First-principles data

With anisotropic Eliashberg theory in r2SCAN, we obtain for Cd4InO5 (I4/m) (spin-orbit: if heavy) an anisotropic Migdal–Eliashberg critical temperature T_c (r²SCAN, SOC-corrected where applicable) of 0.0 K.